| formula | space group | case | functional | strain energy per atom [meV/atom] | σ (uniaxial, tension positive) [GPa] |
|---|---|---|---|---|---|
| AgCuSnTe₃ | P2₁/m | +1.6% [100] uniaxial strain, lateral dimensions fixed | SevenNet-l3i5 (machine-learned potential) | 1.196 | 0.871 |